First-principles data

r2SCAN shifted to the HSE06 gap predicts that tetragonal BeNa2SiSe4 (I-4) has a direct absorption onset at α = 1 μm⁻¹ of 3.86 eV, a computed absorption onset relative to the band gap of 0.17 eV, a direct absorption onset at α = 10 μm⁻¹ of 4.29 eV, a direct contribution to the absorption coefficient at 589 nm of 0.00 per μm and an ideal solar cell efficiency for a 0.5 μm thick absorber with direct absorption only of 0.3 %.
r2SCAN+rVV10 shifted to the HSE06 gap predicts that monoclinic PaPbCl6 (C2/m) has a direct absorption onset at α = 1 μm⁻¹ of 4.53 eV, a computed absorption onset relative to the band gap of 1.45 eV, a direct absorption onset at α = 10 μm⁻¹ of 6.40 eV, a direct contribution to the absorption coefficient at 589 nm of 0.00 per μm and an ideal solar cell efficiency for a 0.5 μm thick absorber with direct absorption only of 0.6 %.
r2SCAN shifted to the HSE06 gap predicts that trigonal PbTlLiF6 (P312) has a direct absorption onset at α = 1 μm⁻¹ of 4.45 eV, a computed absorption onset relative to the band gap of 0.35 eV, a direct absorption onset at α = 10 μm⁻¹ of 4.58 eV, a direct contribution to the absorption coefficient at 589 nm of 0.00 per μm and an ideal solar cell efficiency for a 0.5 μm thick absorber with direct absorption only of 0.0 %.
r2SCAN shifted to the HSE06 gap + spin-orbit coupling gives Cs5IBr4 (I4/mmm) a direct absorption onset at α = 1 μm⁻¹ of 5.06 eV, a computed absorption onset relative to the band gap of 0.41 eV, a direct absorption onset at α = 10 μm⁻¹ of 5.78 eV, a direct contribution to the absorption coefficient at 589 nm of 0.00 per μm and an ideal solar cell efficiency for a 0.5 μm thick absorber with direct absorption only of 0.0 %.
r2SCAN shifted to the HSE06 gap gives monoclinic K4As2O7 (C2/c) a direct absorption onset at α = 1 μm⁻¹ of 6.16 eV, a computed absorption onset relative to the band gap of 0.68 eV, a direct absorption onset at α = 10 μm⁻¹ of 6.63 eV, a direct contribution to the absorption coefficient at 589 nm of 0.00 per μm and an ideal solar cell efficiency for a 0.5 μm thick absorber with direct absorption only of 0.0 %.
r2SCAN+rVV10 shifted to the HSE06 gap gives monoclinic C4H14I6N2Pb (P21/c) a direct absorption onset at α = 1 μm⁻¹ of 2.86 eV, a computed absorption onset relative to the band gap of 0.04 eV, a direct absorption onset at α = 10 μm⁻¹ of 3.39 eV, a direct contribution to the absorption coefficient at 589 nm of 0.00 per μm and an ideal solar cell efficiency for a 0.5 μm thick absorber with direct absorption only of 6.3 %.
r2SCAN+U shifted to the HSE06 gap gives rhombohedral Pt3NiCaO8 (R-3m) a direct absorption onset at α = 1 μm⁻¹ of 3.92 eV, a computed absorption onset relative to the band gap of 0.28 eV, a direct absorption onset at α = 10 μm⁻¹ of 4.18 eV, a direct contribution to the absorption coefficient at 589 nm of 0.00 per μm and an ideal solar cell efficiency for a 0.5 μm thick absorber with direct absorption only of 0.3 %.
r2SCAN shifted to the HSE06 gap gives Ba2La2Cu2Ti2O11 (P4/mmm) a direct absorption onset at α = 1 μm⁻¹ of 3.28 eV, a computed absorption onset relative to the band gap of 0.62 eV, a direct absorption onset at α = 10 μm⁻¹ of 3.35 eV, a direct contribution to the absorption coefficient at 589 nm of 0.00 per μm and an ideal solar cell efficiency for a 0.5 μm thick absorber with direct absorption only of 1.8 %.
r2SCAN+rVV10 shifted to the HSE06 gap gives monocarboaluminate (Ca4Al2(CO3)(OH)12·5H2O) a direct absorption onset at α = 1 μm⁻¹ of 6.79 eV, a computed absorption onset relative to the band gap of 0.30 eV, a direct absorption onset at α = 10 μm⁻¹ of 8.32 eV, a direct contribution to the absorption coefficient at 589 nm of 0.00 per μm and an ideal solar cell efficiency for a 0.5 μm thick absorber with direct absorption only of 0.0 %.
r2SCAN shifted to the HSE06 gap predicts that NaCuMgS2 (P2/c) has a direct absorption onset at α = 1 μm⁻¹ of 3.97 eV, a computed absorption onset relative to the band gap of 0.39 eV, a direct absorption onset at α = 10 μm⁻¹ of 4.37 eV, a direct contribution to the absorption coefficient at 589 nm of 0.00 per μm and an ideal solar cell efficiency for a 0.5 μm thick absorber with direct absorption only of 0.0 %.
r2SCAN+U shifted to the HSE06 gap gives Li2VWO6 (P1) a direct absorption onset at α = 1 μm⁻¹ of 2.87 eV, a computed absorption onset relative to the band gap of 0.13 eV, a direct absorption onset at α = 10 μm⁻¹ of 3.72 eV, a direct contribution to the absorption coefficient at 589 nm of 0.00 per μm and an ideal solar cell efficiency for a 0.5 μm thick absorber with direct absorption only of 5.4 %.
r2SCAN+rVV10 shifted to the HSE06 gap predicts that monoclinic C7H5N3O (P21/c) has a direct absorption onset at α = 1 μm⁻¹ of 3.48 eV, a computed absorption onset relative to the band gap of 0.00 eV, a direct absorption onset at α = 10 μm⁻¹ of 3.66 eV, a direct contribution to the absorption coefficient at 589 nm of 0.00 per μm and an ideal solar cell efficiency for a 0.5 μm thick absorber with direct absorption only of 1.4 %.
r2SCAN shifted to the HSE06 gap gives orthorhombic FrSiH3 (Pnma) a direct absorption onset at α = 1 μm⁻¹ of 2.97 eV, a computed absorption onset relative to the band gap of 0.08 eV, a direct absorption onset at α = 10 μm⁻¹ of 3.45 eV, a direct contribution to the absorption coefficient at 589 nm of 0.00 per μm and an ideal solar cell efficiency for a 0.5 μm thick absorber with direct absorption only of 4.8 %.
r2SCAN+U shifted to the HSE06 gap gives triclinic Ag2Co3P4O14 (P-1) a direct absorption onset at α = 1 μm⁻¹ of 4.62 eV, a computed absorption onset relative to the band gap of 1.01 eV, a direct absorption onset at α = 10 μm⁻¹ of 5.86 eV, a direct contribution to the absorption coefficient at 589 nm of 0.00 per μm and an ideal solar cell efficiency for a 0.5 μm thick absorber with direct absorption only of 0.0 %.
r2SCAN shifted to the HSE06 gap gives tetragonal Ti2PaScO8 (I-4) a direct absorption onset at α = 1 μm⁻¹ of 4.67 eV, a computed absorption onset relative to the band gap of 0.08 eV, a direct absorption onset at α = 10 μm⁻¹ of 4.89 eV, a direct contribution to the absorption coefficient at 589 nm of 0.00 per μm and an ideal solar cell efficiency for a 0.5 μm thick absorber with direct absorption only of 0.0 %.
r2SCAN shifted to the HSE06 gap predicts that monoclinic MoGd2O6 has a direct absorption onset at α = 1 μm⁻¹ of 3.89 eV, a computed absorption onset relative to the band gap of 0.43 eV, a direct absorption onset at α = 10 μm⁻¹ of 4.34 eV, a direct contribution to the absorption coefficient at 589 nm of 0.00 per μm and an ideal solar cell efficiency for a 0.5 μm thick absorber with direct absorption only of 0.3 %.
r2SCAN shifted to the HSE06 gap predicts that Ba2SrUO6 (R-3) has a direct absorption onset at α = 1 μm⁻¹ of 4.81 eV, a computed absorption onset relative to the band gap of 0.59 eV, a direct absorption onset at α = 10 μm⁻¹ of 5.18 eV, a direct contribution to the absorption coefficient at 589 nm of 0.00 per μm and an ideal solar cell efficiency for a 0.5 μm thick absorber with direct absorption only of 0.0 %.
r2SCAN+rVV10 shifted to the HSE06 gap predicts that monoclinic AlAuS2 (C2/c) has a direct absorption onset at α = 1 μm⁻¹ of 3.87 eV, a computed absorption onset relative to the band gap of 0.26 eV, a direct absorption onset at α = 10 μm⁻¹ of 4.25 eV, a direct contribution to the absorption coefficient at 589 nm of 0.00 per μm and an ideal solar cell efficiency for a 0.5 μm thick absorber with direct absorption only of 0.1 %.
r2SCAN+rVV10 shifted to the HSE06 gap predicts that orthorhombic Rb7H5S (Cmcm) has a direct absorption onset at α = 1 μm⁻¹ of 3.42 eV, a computed absorption onset relative to the band gap of 0.02 eV, a direct absorption onset at α = 10 μm⁻¹ of 4.00 eV, a direct contribution to the absorption coefficient at 589 nm of 0.00 per μm and an ideal solar cell efficiency for a 0.5 μm thick absorber with direct absorption only of 1.1 %.
r2SCAN+rVV10 shifted to the HSE06 gap gives monoclinic C14H12Cl3N5Os (C2/c) a direct absorption onset at α = 1 μm⁻¹ of 2.84 eV, a computed absorption onset relative to the band gap of 0.06 eV, a direct absorption onset at α = 10 μm⁻¹ of 3.05 eV, a direct contribution to the absorption coefficient at 589 nm of 0.00 per μm and an ideal solar cell efficiency for a 0.5 μm thick absorber with direct absorption only of 6.1 %.
r2SCAN+rVV10 shifted to the HSE06 gap predicts that Li2SrPaCl8 (Cmmm) has a direct absorption onset at α = 1 μm⁻¹ of 4.53 eV, a computed absorption onset relative to the band gap of 1.26 eV, a direct absorption onset at α = 10 μm⁻¹ of 6.45 eV, a direct contribution to the absorption coefficient at 589 nm of 0.00 per μm and an ideal solar cell efficiency for a 0.5 μm thick absorber with direct absorption only of 0.1 %.
r2SCAN+rVV10 shifted to the HSE06 gap gives C18H8Cl4O2 (C2/c) a direct absorption onset at α = 1 μm⁻¹ of 4.00 eV, a computed absorption onset relative to the band gap of 0.29 eV, a direct absorption onset at α = 10 μm⁻¹ of 4.55 eV, a direct contribution to the absorption coefficient at 589 nm of 0.00 per μm and an ideal solar cell efficiency for a 0.5 μm thick absorber with direct absorption only of 0.0 %.
r2SCAN+rVV10 shifted to the HSE06 gap gives monoclinic C13H13OP (Pc) a direct absorption onset at α = 1 μm⁻¹ of 4.67 eV, a computed absorption onset relative to the band gap of 0.04 eV, a direct absorption onset at α = 10 μm⁻¹ of 4.99 eV, a direct contribution to the absorption coefficient at 589 nm of 0.00 per μm and an ideal solar cell efficiency for a 0.5 μm thick absorber with direct absorption only of 0.0 %.
r2SCAN+rVV10 shifted to the HSE06 gap gives triclinic C12H8Cu3N14O6 (P-1) a direct absorption onset at α = 1 μm⁻¹ of 3.20 eV, a computed absorption onset relative to the band gap of 0.51 eV, a direct absorption onset at α = 10 μm⁻¹ of 3.34 eV, a direct contribution to the absorption coefficient at 589 nm of 0.00 per μm and an ideal solar cell efficiency for a 0.5 μm thick absorber with direct absorption only of 2.3 %.
r2SCAN shifted to the HSE06 gap gives monoclinic Zn2K4Fr2O5 (C2/m) a direct absorption onset at α = 1 μm⁻¹ of 2.93 eV, a computed absorption onset relative to the band gap of 0.07 eV, a direct absorption onset at α = 10 μm⁻¹ of 4.68 eV, a direct contribution to the absorption coefficient at 589 nm of 0.00 per μm and an ideal solar cell efficiency for a 0.5 μm thick absorber with direct absorption only of 5.1 %.
r2SCAN+rVV10 shifted to the HSE06 gap predicts that trigonal Mg2RbCs3Cl8 (P-3m1) has a direct absorption onset at α = 1 μm⁻¹ of 6.39 eV, a computed absorption onset relative to the band gap of 0.09 eV, a direct absorption onset at α = 10 μm⁻¹ of 7.49 eV, a direct contribution to the absorption coefficient at 589 nm of 0.00 per μm and an ideal solar cell efficiency for a 0.5 μm thick absorber with direct absorption only of 0.0 %.
r2SCAN shifted to the HSE06 gap gives SrTa2O6 (P4/mmm) a direct absorption onset at α = 1 μm⁻¹ of 4.31 eV, a computed absorption onset relative to the band gap of 0.67 eV, a direct absorption onset at α = 10 μm⁻¹ of 4.93 eV, a direct contribution to the absorption coefficient at 589 nm of 0.00 per μm and an ideal solar cell efficiency for a 0.5 μm thick absorber with direct absorption only of 0.0 %.
r2SCAN+rVV10 shifted to the HSE06 gap gives Rb3Ba2PaS6 (C2/m) a direct absorption onset at α = 1 μm⁻¹ of 3.62 eV, a computed absorption onset relative to the band gap of 0.26 eV, a direct absorption onset at α = 10 μm⁻¹ of 3.68 eV, a direct contribution to the absorption coefficient at 589 nm of 0.00 per μm and an ideal solar cell efficiency for a 0.5 μm thick absorber with direct absorption only of 1.0 %.
r2SCAN shifted to the HSE06 gap predicts that monoclinic NpCa3Na2O6 (C2/m) has a direct absorption onset at α = 1 μm⁻¹ of 3.83 eV, a computed absorption onset relative to the band gap of 0.10 eV, a direct absorption onset at α = 10 μm⁻¹ of 6.21 eV, a direct contribution to the absorption coefficient at 589 nm of 0.00 per μm and an ideal solar cell efficiency for a 0.5 μm thick absorber with direct absorption only of 0.2 %.
r2SCAN+rVV10 shifted to the HSE06 gap gives Cs2PdBr4 (P4/mmm) a direct absorption onset at α = 1 μm⁻¹ of 3.56 eV, a computed absorption onset relative to the band gap of 0.74 eV, a direct absorption onset at α = 10 μm⁻¹ of 3.99 eV, a direct contribution to the absorption coefficient at 589 nm of 0.00 per μm and an ideal solar cell efficiency for a 0.5 μm thick absorber with direct absorption only of 1.2 %.
r2SCAN shifted to the HSE06 gap gives rhombohedral ReLi8O6 (R-3) a direct absorption onset at α = 1 μm⁻¹ of 3.31 eV, a computed absorption onset relative to the band gap of 0.14 eV, a direct absorption onset at α = 10 μm⁻¹ of 3.59 eV, a direct contribution to the absorption coefficient at 589 nm of 0.00 per μm and an ideal solar cell efficiency for a 0.5 μm thick absorber with direct absorption only of 2.1 %.
r2SCAN+rVV10 shifted to the HSE06 gap predicts that triclinic HgGeS3 (P-1) has a direct absorption onset at α = 1 μm⁻¹ of 3.02 eV, a computed absorption onset relative to the band gap of 0.16 eV, a direct absorption onset at α = 10 μm⁻¹ of 3.45 eV, a direct contribution to the absorption coefficient at 589 nm of 0.00 per μm and an ideal solar cell efficiency for a 0.5 μm thick absorber with direct absorption only of 4.5 %.